Calculated properties

1. Ti3Ga2N in P4132: r²SCAN+SOC DOS within ~0.4 eV of E_F 0.683 states/eV per atom